Simulation summary

CdO3Zr (R-3) | MACE-MPA-0 (machine-learned potential) | frequency of the lowest Γ-point optical mode (negative values denote imaginary frequencies): 102.4 1/cm
Pt7Rh2 (Fmmm) | PET-OMat-S (machine-learned potential) | frequency of the lowest Γ-point optical mode (negative values denote imaginary frequencies): 90.65 1/cm